Relaxed structures from a DFT study of these cases:
- an Al vacancy with added H near the interface of amorphous Al2O3 on amorphous InGaZnO4
- an Al vacancy near the interface of amorphous Al2O3 on amorphous InGaZnO4

They can include metastable forms and reference structures, such as a clean host or a free molecule. Learned potentials proposed many of the starting structures, and made any amorphous part.

A periodic cell (Al51Ga20HIn20O158Zn20), relaxed in r2SCAN:
270
Lattice="11 0 0 0 11 0 0 0 25.6374" pbc="T T T"
O 7.597 9.477 0.241
Ga 8.304 3.73 0.317
O 0.293 9.916 0.257
In 2.585 3.944 0.501
Zn 6.921 0.235 0.681
Zn 3.569 0.533 0.689
O 5.736 7.175 0.675
Ga 5.708 5.288 1.086
O 8.99 5.308 1.078
In 3.602 7.51 1.084
O 1.411 7.714 1.133
In 9.431 9.095 1.086
O 5.874 3.221 1.187
In 10.967 6.135 1.16
O 3.853 5.382 1.324
O 3.095 2.197 1.639
O 9.074 2.644 1.625
Zn 10.977 2.88 1.648
O 3.372 9.792 1.587
O 0.409 0.961 1.764
Zn 1.496 9.64 1.847
O 0.936 4.451 2.173
O 5.813 0.284 2.332
O 9.665 7.514 2.528
Ga 5.828 2.102 2.587
O 8.832 10.557 2.559
O 6.412 5.535 2.881
Zn 8.462 5.779 2.935
O 4.351 7.694 3.092
Ga 10.407 0.296 3.15
Ga 2.865 2.011 3.435
Zn 8.875 2.826 3.538
O 0.433 9.704 3.497
In 4.333 9.88 3.473
O 1.094 6.693 3.679
O 7.168 2.059 3.861
O 4.615 2.675 3.894
Zn 4.999 4.69 3.989
Ga 1.341 4.848 3.964
Ga 10.772 7.946 3.952
O 2.937 0.34 4.138
O 9.345 4.531 4.24
Zn 2.912 7.1 4.257
In 6.083 7.328 4.303
In 7.468 10.925 4.25
O 1.646 2.979 4.362
O 10.101 1.447 4.549
O 6.089 9.398 4.457
O 3.208 5.167 4.564
O 7.964 6.901 5.028
Zn 1.636 10.163 5.021
O 2.998 8.817 5.106
Ga 5.703 2.396 5.523
O 6.163 4.211 5.564
Zn 0.104 2.879 5.652
O 10.689 8.089 5.743
O 8.813 10.12 5.67
O 0.82 4.871 5.868
O 6.615 0.907 6.017
In 8.307 4.986 5.957
O 5.068 6.786 6.106
In 2.759 4.022 6.363
O 4.103 2.311 6.566
Zn 0.31 6.507 6.721
In 8.732 8.232 6.65
O 0.899 10.723 6.732
In 9.826 0.51 6.799
In 3.914 8.281 6.912
Zn 2.716 0.891 7.067
O 9.685 2.634 7.08
O 1.46 2.522 7.183
Zn 5.636 5.339 7.345
O 4.15 10.374 7.305
O 9.436 6.241 7.375
O 1.786 7.626 7.575
O 6.995 8.77 7.742
In 6.383 10.81 7.729
O 7.426 4.453 7.788
Ga 0.844 9.23 7.855
O 3.958 4.49 8.032
O 8.401 0.417 8.4
O 10.125 8.911 8.433
Ga 4.325 2.685 8.541
O 6.004 1.913 8.647
In 8.015 2.572 8.551
In 0.188 3.088 8.784
Zn 8.521 5.549 9.021
O 4.167 8.286 9.022
O 3.268 1.144 9.067
O 5.884 6.04 9.237
Ga 3.848 10.189 9.211
O 10.895 1.07 9.325
O 1.932 9.728 9.344
Zn 2.241 7.57 9.552
In 6.297 8.102 9.581
O 9.393 3.862 9.672
O 5.646 10.414 9.784
Zn 1.589 0.533 9.999
O 1.578 3.984 10.022
Ga 9.951 7.972 10.048
O 8.312 7.087 10.195
Ga 4.616 5.239 10.281
In 9.347 0.264 10.439
O 4.421 3.376 10.396
O 0.456 6.984 10.363
Zn 5.956 1.296 10.546
O 7.879 1.766 10.665
O 3.159 6.385 10.751
Ga 2.742 3.069 11.185
O 9.785 9.409 11.246
O 2.07 1.435 11.603
In 1.104 5.424 11.638
O 5.969 8.29 11.677
In 9.024 3.125 11.75
O 3.481 9.324 11.828
Ga 4.257 7.482 11.922
O 5.36 5.813 11.995
Zn 7.38 6.518 12.035
O 5.213 1.009 12.257
O 10.877 3.733 12.283
O 10.051 1.073 12.431
Zn 5.258 10.081 12.412
O 2.723 4.273 12.566
O 8.055 4.781 12.585
Ga 0.849 1.218 12.937
Ga 9.871 8.98 13.053
O 8.352 7.85 13.216
Ga 2.321 9.091 13.274
Zn 4.288 4.912 13.443
O 0.574 8.259 13.391
O 3.329 7.332 13.487
Ga 5.863 1.942 13.649
O 7.73 2.195 13.683
O 0.465 5.647 13.671
O 1.501 10.733 13.806
O 5.752 3.752 13.872
Al 0.013 3.999 14.096
Al 7.643 4.03 14.149
O 6.303 10.11 14.148
O 0.815 2.398 14.307
Ga 7.184 8.505 14.441
O 9.549 10.073 14.496
Al 0.508 7.018 14.715
In 9.278 1.186 14.772
O 9.394 3.666 14.838
O 3.053 9.226 15.084
O 4.068 5.686 15.345
Al 3.597 7.507 15.315
O 5.778 7.542 15.342
O 5.293 1.458 15.384
O 7.238 5.082 15.487
Al 1.872 10.454 15.564
O 1.93 6.762 15.69
O 10.178 7.379 15.743
Al 6.18 10.945 15.733
O 3.017 3.381 15.79
O 0.635 4.242 15.986
Al 5.696 5.767 16.02
Al 9.777 9.048 16.011
Al 1.373 2.485 16.057
Al 2.4 5.04 16.052
O 7.801 0.498 16.202
O 7.998 8.751 16.151
O 2.23 0.974 16.279
Al 4.545 2.772 16.439
O 0.411 9.775 16.366
O 10.539 1.878 16.531
Al 9.829 3.586 16.672
H 9.346 6.036 16.723
O 5.509 9.756 16.857
O 5.548 4.143 16.994
Al 6.568 8.235 17.028
O 8.102 2.946 17.24
O 9.121 5.224 17.24
O 3.892 7.657 17.278
Al 7.303 4.531 17.393
O 6.6 6.446 17.501
O 2.701 10.161 17.741
Al 7.895 1.285 17.783
O 2.443 5.215 17.827
O 4.259 1.871 17.916
Al 4.151 9.299 17.853
O 1.551 2.578 18.047
Al 2.613 1.026 18.139
Al 0.942 9.605 18.059
Al 2.683 6.873 18.333
O 10.361 3.541 18.515
O 1.329 7.958 18.537
O 6.503 0.593 18.649
Al 10.887 1.8 18.626
O 10.164 9.133 18.598
Al 1.168 4.274 18.7
O 0.851 0.218 18.838
O 9.302 0.877 18.775
O 6.851 8.546 18.775
O 0.165 5.748 19.055
Al 9.447 5.043 19.245
Al 7.24 6.788 19.192
O 7.508 4.782 19.258
Al 10.681 7.477 19.286
O 8.977 6.847 19.405
Al 5.109 1.538 19.461
O 4.573 9.342 19.633
Al 9.466 10.361 19.671
Al 6.401 10.011 19.792
O 3.307 0.905 19.912
O 3.462 6.74 19.924
O 1.939 4.209 20.36
O 5.971 6.404 20.385
O 0.46 1.933 20.451
O 6 2.812 20.451
O 7.99 10.258 20.555
Al 0.995 0.212 20.715
Al 6.197 4.626 20.738
Al 4.862 7.776 20.744
O 5.553 0.369 20.873
O 2.084 9.759 20.864
Al 3.769 10.492 20.943
O 9.761 4.683 20.974
O 0.12 7.502 21.027
Al 2.981 5.475 21.05
O 10.457 10.386 21.093
Al 1.333 2.981 21.499
O 6.206 8.799 21.482
O 4.399 4.585 21.642
Al 6.598 1.661 21.814
Al 0.053 5.763 21.818
Al 1.693 8.192 21.793
O 3.626 8.211 22.02
O 1.821 6.284 22.122
Al 7.6 9.626 22.154
O 8.269 2.324 22.253
O 7.199 4.847 22.293
Al 8.86 4.155 22.405
O 1.019 0.486 22.538
O 2.724 2.452 22.525
O 0.475 3.982 22.644
O 3.879 10.914 22.769
Al 4.167 3.385 22.924
Al 10.624 10.253 22.877
O 6.991 0.108 23.026
O 9.075 9.079 22.997
O 5.627 2.405 23.132
O 9.811 5.946 23.107
Al 2.49 0.85 23.322
O 0.786 8.871 23.287
O 5.04 6.426 23.638
Al 4.169 7.9 23.648
Al 6.596 5.749 23.707
Al 9.295 7.466 23.777
Al 5.358 10.818 23.752
Al 8.702 1.697 23.874
O 10.011 0.524 24.195
O 9.324 3.527 24.198
O 7.596 7.157 24.199
Al 0.109 3.932 24.334
O 5.38 9.116 24.273
O 4.079 3.486 24.696
O 2.844 8.042 24.768
O 2.159 0.531 24.982
Al 5.728 2.649 25.026
Al 1.06 8.399 25.026
O 6.709 4.591 25.094
O 5.202 0.813 25.228
O 7.513 1.942 25.188
O 1.014 5.146 25.212
O 10.282 7.673 25.242
Al 6.584 8.212 25.218
O 0.585 2.574 25.356
Al 0.454 0.744 25.523

A periodic cell (Al51Ga20HIn20O158Zn20), relaxed in r2SCAN:
270
Lattice="11 0 0 0 11 0 0 0 25.6374" pbc="T T T"
O 7.589 9.486 0.228
O 0.28 9.916 0.244
Ga 8.284 3.739 0.338
In 2.569 3.942 0.516
O 5.705 7.179 0.64
Zn 6.921 0.244 0.678
Zn 3.561 0.531 0.687
Ga 5.694 5.297 1.091
O 8.977 5.315 1.086
In 3.58 7.514 1.082
O 1.395 7.719 1.121
In 9.422 9.093 1.083
O 5.869 3.216 1.183
In 10.959 6.136 1.172
O 3.84 5.386 1.312
O 3.088 2.192 1.637
O 9.065 2.642 1.623
O 3.359 9.788 1.574
Zn 10.968 2.874 1.661
O 0.399 0.956 1.758
Zn 1.485 9.644 1.841
O 0.932 4.446 2.171
O 5.788 0.276 2.306
O 9.673 7.517 2.522
O 8.824 10.559 2.538
Ga 5.816 2.091 2.579
O 6.41 5.547 2.862
Zn 8.459 5.793 2.953
Ga 10.4 0.285 3.144
O 4.346 7.697 3.081
Ga 2.868 2.005 3.438
Zn 8.867 2.827 3.543
O 0.434 9.703 3.493
In 4.319 9.876 3.465
O 1.107 6.693 3.658
O 7.169 2.03 3.835
O 4.617 2.662 3.891
Ga 10.782 7.941 3.948
Zn 5.018 4.68 3.987
Ga 1.352 4.851 3.962
O 2.922 0.33 4.128
O 9.357 4.525 4.238
In 7.463 10.913 4.241
Zn 2.923 7.098 4.271
In 6.078 7.332 4.299
O 1.646 2.981 4.351
O 10.107 1.44 4.538
O 3.223 5.163 4.544
O 6.075 9.403 4.45
O 7.975 6.904 4.986
Zn 1.633 10.149 5.033
O 3.007 8.816 5.115
Ga 5.736 2.395 5.52
O 6.193 4.204 5.522
Zn 0.123 2.898 5.648
O 8.831 10.089 5.617
O 10.715 8.088 5.733
O 0.849 4.88 5.869
In 8.297 4.995 5.945
O 6.674 0.92 6.028
O 5.075 6.789 6.096
In 2.796 4.022 6.349
O 4.139 2.307 6.557
In 8.755 8.228 6.645
In 9.835 0.502 6.719
Zn 0.328 6.515 6.729
O 0.91 10.725 6.743
In 3.939 8.289 6.922
Zn 2.756 0.894 7.076
O 9.734 2.607 7.061
O 1.502 2.521 7.169
O 4.181 10.386 7.31
Zn 5.639 5.353 7.36
O 9.437 6.253 7.353
O 1.813 7.63 7.591
O 7.024 8.784 7.745
In 6.408 10.823 7.745
O 7.437 4.437 7.769
Ga 0.882 9.239 7.882
O 3.969 4.486 8.022
O 8.462 0.407 8.371
O 10.162 8.891 8.431
In 8.062 2.571 8.493
Ga 4.366 2.702 8.54
O 6.046 1.923 8.637
In 0.27 3.098 8.771
Zn 8.487 5.573 8.998
O 4.21 8.297 9.022
O 3.31 1.165 9.078
O 5.934 6.042 9.25
Ga 3.89 10.192 9.221
O 10.952 1.135 9.435
O 1.974 9.746 9.358
O 9.466 3.899 9.588
Zn 2.292 7.546 9.565
In 6.332 8.098 9.589
O 5.679 10.447 9.814
Zn 1.65 0.545 10.032
Ga 10.002 7.926 10.032
O 1.645 3.962 10.062
O 8.348 7.094 10.197
Ga 4.703 5.257 10.342
In 9.374 0.237 10.397
O 4.496 3.386 10.409
O 0.507 6.955 10.398
Zn 5.997 1.352 10.55
O 7.947 1.779 10.626
O 3.216 6.383 10.789
Ga 2.831 3.067 11.226
O 9.903 9.41 11.192
O 2.15 1.431 11.65
In 9.142 3.168 11.58
In 1.206 5.392 11.666
O 6.019 8.314 11.684
O 3.532 9.334 11.843
O 5.405 5.824 12.04
Ga 4.32 7.479 11.971
Zn 7.385 6.558 12.095
O 5.259 1.058 12.279
O 10.95 3.626 12.304
Zn 5.343 10.103 12.329
O 10.066 0.947 12.486
O 8.073 4.732 12.466
O 2.798 4.227 12.645
Ga 0.855 1.264 12.906
Ga 10.001 9.003 12.982
O 8.492 7.873 13.161
Ga 2.363 9.116 13.259
O 0.631 8.26 13.429
Zn 4.402 4.894 13.474
O 3.32 7.349 13.51
O 7.794 2.111 13.643
O 0.4 5.629 13.643
Ga 5.924 1.917 13.703
O 1.499 10.751 13.797
Al 7.706 3.907 13.947
O 5.907 3.752 14.116
Al 10.94 3.995 14.094
O 6.401 10.159 14.136
O 0.651 2.338 14.366
Ga 7.588 8.787 14.431
O 9.481 9.94 14.521
In 9.331 1.08 14.709
Al 0.422 6.985 14.696
O 6.626 6.189 14.84
O 9.262 3.833 14.877
O 3.038 9.231 15.114
O 6.097 7.564 15.208
Al 3.378 7.483 15.317
O 5.246 1.393 15.387
O 3.997 5.728 15.399
Al 1.87 10.477 15.535
O 1.812 6.725 15.712
Al 6.176 10.914 15.734
O 2.988 3.378 15.779
O 10.135 7.322 15.773
O 0.576 4.222 15.989
Al 1.304 2.473 16.075
Al 2.321 5.018 16.052
Al 9.858 8.983 16.149
O 7.789 0.498 16.167
Al 5.54 5.688 16.161
O 2.206 0.984 16.292
O 8.091 8.805 16.277
Al 4.511 2.718 16.391
O 0.45 9.775 16.369
O 10.449 1.875 16.535
Al 9.73 3.567 16.686
H 9.167 5.995 16.693
O 5.529 9.624 16.773
O 5.664 4.074 16.871
Al 6.668 8.197 17.038
O 8.893 5.169 17.168
O 3.869 7.612 17.239
O 8.03 2.893 17.32
O 6.553 6.377 17.503
Al 7.237 4.409 17.675
Al 7.875 1.205 17.775
O 2.453 5.184 17.823
Al 4.167 9.255 17.822
O 2.744 10.173 17.752
O 4.242 1.926 17.924
O 1.497 2.581 18.04
Al 2.6 1.035 18.149
Al 0.995 9.61 18.066
Al 2.67 6.842 18.34
O 10.29 3.537 18.51
O 1.349 7.96 18.536
O 10.166 9.109 18.532
O 6.449 0.522 18.6
Al 10.843 1.795 18.637
Al 1.132 4.283 18.686
O 0.847 0.222 18.826
O 9.281 0.83 18.771
O 6.833 8.495 18.782
O 0.12 5.747 18.917
Al 9.466 5.049 19.281
Al 7.219 6.775 19.253
Al 10.69 7.451 19.268
O 7.485 4.769 19.386
O 8.956 6.829 19.378
Al 5.089 1.512 19.463
O 4.562 9.309 19.61
Al 9.458 10.309 19.654
Al 6.375 9.974 19.804
O 3.308 0.896 19.901
O 3.445 6.716 19.929
O 0.429 1.931 20.444
O 5.984 2.797 20.442
O 1.882 4.228 20.359
O 5.93 6.381 20.405
O 7.978 10.217 20.531
Al 0.966 0.209 20.712
Al 6.134 4.61 20.833
Al 4.83 7.763 20.754
O 2.056 9.756 20.837
O 5.548 0.349 20.857
Al 3.744 10.466 20.937
O 9.785 4.692 20.985
O 0.113 7.481 21
Al 2.945 5.469 21.074
O 10.44 10.369 21.075
Al 1.289 2.988 21.5
O 6.195 8.783 21.459
O 4.368 4.558 21.643
Al 6.592 1.651 21.822
Al 0.06 5.791 21.843
Al 1.654 8.183 21.779
O 3.605 8.245 22.004
Al 7.581 9.62 22.148
O 1.827 6.287 22.165
O 8.258 2.337 22.257
O 7.186 4.852 22.322
Al 8.865 4.19 22.423
O 0.996 0.48 22.523
O 2.69 2.448 22.511
O 0.458 3.985 22.662
O 3.859 10.922 22.751
Al 4.132 3.366 22.937
Al 10.601 10.25 22.872
O 6.961 0.102 23
O 9.054 9.082 22.991
O 5.607 2.406 23.121
O 9.781 5.952 23.103
Al 2.465 0.845 23.313
O 0.763 8.87 23.276
O 5.018 6.431 23.578
Al 4.145 7.904 23.637
Al 6.573 5.763 23.729
Al 5.334 10.822 23.744
Al 9.274 7.473 23.78
Al 8.711 1.729 23.88
O 9.999 0.531 24.184
O 9.315 3.54 24.208
O 7.574 7.172 24.196
O 5.364 9.118 24.251
Al 0.102 3.931 24.353
O 4.059 3.476 24.698
O 2.827 8.047 24.758
O 2.147 0.53 24.973
Al 5.713 2.647 25.027
Al 1.044 8.399 25.018
O 6.689 4.603 25.102
O 5.187 0.815 25.214
O 7.5 1.948 25.178
O 1.001 5.151 25.218
O 10.266 7.674 25.236
Al 6.566 8.231 25.215
O 0.575 2.57 25.361
Al 0.444 0.742 25.524

A periodic cell (Al51Ga20HIn20O158Zn20, charge +1, net moment 1 μB), relaxed in r2SCAN:
270
Lattice="11 0 0 0 11 0 0 0 25.6374" pbc="T T T"
O 7.588 9.492 0.244
Ga 8.291 3.738 0.335
O 0.286 9.93 0.261
In 2.578 3.954 0.521
O 5.716 7.183 0.648
Zn 6.924 0.25 0.694
Zn 3.546 0.545 0.678
Ga 5.703 5.303 1.093
O 8.986 5.317 1.078
In 3.593 7.523 1.075
O 1.41 7.729 1.128
In 9.425 9.105 1.085
O 5.882 3.231 1.191
In 10.967 6.149 1.165
O 3.851 5.393 1.334
O 3.105 2.203 1.648
O 9.069 2.648 1.633
O 3.369 9.813 1.592
Zn 10.974 2.892 1.663
O 0.411 0.973 1.771
Zn 1.492 9.648 1.848
O 0.936 4.464 2.183
O 5.842 0.296 2.365
O 9.669 7.526 2.528
O 8.826 10.576 2.547
Ga 5.825 2.12 2.594
O 6.413 5.552 2.882
Zn 8.465 5.797 2.932
Ga 10.403 0.301 3.147
O 4.35 7.706 3.087
Ga 2.87 2.02 3.444
Zn 8.879 2.839 3.545
O 0.435 9.716 3.501
In 4.323 9.889 3.48
O 1.094 6.705 3.686
O 7.161 2.096 3.879
O 4.619 2.696 3.905
Zn 4.997 4.707 3.985
Ga 1.347 4.862 3.974
Ga 10.772 7.959 3.955
O 2.947 0.359 4.169
O 9.367 4.546 4.231
In 7.445 10.934 4.227
Zn 2.911 7.119 4.255
In 6.082 7.343 4.305
O 1.653 2.997 4.363
O 6.07 9.41 4.481
O 10.109 1.453 4.551
O 3.217 5.188 4.58
O 7.972 6.918 5.016
Zn 1.635 10.171 5.028
O 3.004 8.83 5.115
Ga 5.739 2.413 5.519
O 6.173 4.243 5.57
O 8.81 10.108 5.617
Zn 0.137 2.889 5.654
O 10.702 8.106 5.747
O 0.843 4.883 5.889
In 8.336 5.012 5.942
O 6.66 0.931 6.031
O 5.088 6.799 6.121
In 2.792 4.047 6.381
O 4.145 2.341 6.58
In 8.741 8.248 6.641
In 9.817 0.517 6.715
Zn 0.335 6.529 6.722
O 0.897 10.742 6.736
In 3.932 8.3 6.917
Zn 2.757 0.9 7.057
O 9.729 2.628 7.075
O 1.507 2.524 7.175
Zn 5.673 5.341 7.33
O 4.185 10.393 7.313
O 9.449 6.262 7.365
O 1.806 7.647 7.579
In 6.406 10.831 7.743
O 7.458 4.452 7.77
O 7.023 8.794 7.753
Ga 0.858 9.249 7.857
O 3.999 4.507 8.068
O 8.451 0.416 8.377
O 10.142 8.921 8.441
In 8.061 2.566 8.527
Ga 4.363 2.683 8.548
O 6.048 1.923 8.659
In 0.245 3.082 8.771
Zn 8.54 5.557 8.998
O 4.204 8.304 9.026
O 3.297 1.152 9.071
O 5.917 6.041 9.217
Ga 3.882 10.204 9.221
O 1.959 9.736 9.344
O 10.93 1.116 9.428
O 9.447 3.884 9.627
Zn 2.264 7.596 9.555
In 6.321 8.111 9.579
O 5.672 10.443 9.828
Zn 1.629 0.53 10.017
O 1.661 3.964 10.001
Ga 9.975 7.956 10.033
Ga 4.613 5.233 10.226
O 8.335 7.076 10.188
In 9.36 0.233 10.415
O 4.467 3.365 10.408
O 0.479 6.978 10.358
Zn 5.993 1.349 10.575
O 7.94 1.769 10.655
O 3.181 6.386 10.742
Ga 2.791 3.042 11.2
O 9.796 9.391 11.243
O 2.135 1.405 11.63
In 1.152 5.396 11.584
In 9.14 3.134 11.662
O 6.013 8.279 11.675
O 3.522 9.322 11.823
Ga 4.296 7.476 11.911
O 5.391 5.794 11.953
Zn 7.422 6.479 11.993
O -0.001 3.65 12.228
O 5.207 1.069 12.282
Zn 5.304 10.111 12.347
O 10.073 1.024 12.508
O 8.1 4.725 12.526
O 2.782 4.266 12.58
Ga 0.894 1.2 12.945
Ga 9.902 8.946 13.033
O 8.422 7.768 13.228
Ga 2.392 9.111 13.284
Zn 4.344 4.933 13.431
O 0.622 8.272 13.39
O 3.377 7.317 13.487
O 0.41 5.635 13.601
Ga 5.832 2.008 13.683
O 7.686 2.128 13.663
O 1.544 10.723 13.841
O 5.855 3.849 14.043
Al 0.082 3.955 14.034
Al 7.735 3.934 14.057
O 6.331 10.043 14.108
O 0.913 2.396 14.296
Ga 7.225 8.457 14.41
O 9.555 9.994 14.504
Al 0.621 6.988 14.615
In 9.265 1.104 14.666
O 9.437 3.527 14.712
O 3.098 9.206 15.1
O 5.858 7.439 15.311
Al 3.636 7.474 15.315
O 5.271 1.408 15.381
O 7.572 5.168 15.444
O 4.112 5.659 15.371
Al 1.913 10.431 15.599
O 1.961 6.734 15.662
O 10.258 7.37 15.708
Al 6.171 10.886 15.673
O 3.017 3.362 15.807
O 0.614 4.248 15.937
H 9.594 6.692 15.929
Al 2.423 5.023 16.048
Al 5.763 5.679 16.01
Al 1.355 2.482 16.05
Al 9.775 9.092 16.066
O 7.812 0.372 16.157
O 8.049 8.602 16.155
O 2.209 0.972 16.315
Al 4.521 2.705 16.436
O 0.439 9.709 16.366
O 10.513 1.845 16.491
Al 9.723 3.501 16.549
O 8.583 5.155 16.555
O 5.53 9.687 16.802
O 5.611 4.059 16.899
Al 6.568 8.159 17.007
O 8.013 2.809 17.187
O 3.908 7.642 17.269
O 6.538 6.353 17.518
Al 7.196 4.293 17.636
Al 7.857 1.15 17.741
O 2.705 10.14 17.727
O 2.475 5.211 17.818
Al 4.169 9.287 17.83
O 4.219 1.883 17.95
O 1.471 2.609 18.037
Al 0.96 9.578 18.078
Al 2.572 1.017 18.16
Al 2.719 6.862 18.342
O 10.167 3.597 18.366
O 1.334 7.917 18.533
O 6.45 0.529 18.621
Al 10.818 1.817 18.566
O 10.156 9.093 18.564
O 9.278 0.827 18.733
Al 1.196 4.299 18.683
O 0.833 0.229 18.799
O 6.848 8.495 18.751
O 0.136 5.69 19.003
Al 7.227 6.751 19.168
O 7.559 4.69 19.319
O 8.975 6.744 19.265
Al 10.692 7.415 19.278
Al 9.476 4.981 19.388
Al 5.072 1.491 19.485
O 4.569 9.312 19.61
Al 9.457 10.323 19.655
Al 6.382 9.966 19.791
O 3.269 0.86 19.926
O 3.478 6.715 19.939
O 0.405 1.974 20.399
O 1.935 4.213 20.357
O 5.98 6.353 20.371
O 5.972 2.793 20.451
O 7.978 10.23 20.531
Al 0.971 0.24 20.681
Al 4.868 7.745 20.742
Al 6.131 4.599 20.836
O 2.021 9.743 20.819
O 5.54 0.338 20.871
O 0.073 7.469 21.021
Al 3.728 10.415 20.96
O 9.795 4.642 21.054
Al 2.964 5.472 21.08
O 10.44 10.406 21.07
O 6.221 8.762 21.45
Al 1.304 2.981 21.49
O 4.387 4.572 21.665
Al 6.585 1.638 21.824
Al 1.637 8.19 21.769
Al 0.077 5.781 21.883
O 3.628 8.294 21.981
Al 7.589 9.62 22.145
O 1.844 6.315 22.153
O 8.246 2.333 22.27
O 7.181 4.852 22.328
O 1.001 0.521 22.493
O 2.711 2.449 22.502
Al 8.838 4.165 22.465
O 0.529 4.007 22.675
O 3.857 10.915 22.769
Al 4.142 3.366 22.943
Al 10.611 10.27 22.858
O 6.971 0.101 23.011
O 9.066 9.09 22.988
O 5.606 2.389 23.135
O 9.797 5.949 23.137
Al 2.468 0.854 23.304
O 0.773 8.896 23.276
O 5.022 6.464 23.57
Al 4.149 7.939 23.621
Al 6.57 5.779 23.727
Al 9.283 7.482 23.784
Al 5.339 10.839 23.754
Al 8.704 1.708 23.883
O 10.013 0.535 24.186
O 9.33 3.529 24.208
O 7.581 7.182 24.199
O 5.371 9.134 24.259
Al 0.118 3.94 24.352
O 4.067 3.484 24.707
O 2.836 8.068 24.757
O 2.141 0.538 24.964
Al 5.719 2.652 25.035
Al 1.053 8.421 25.018
O 6.693 4.612 25.099
O 5.197 0.819 25.241
O 7.507 1.954 25.189
O 1.014 5.16 25.227
O 10.277 7.69 25.242
Al 6.571 8.239 25.215
O 0.583 2.583 25.373
Al 0.446 0.754 25.53
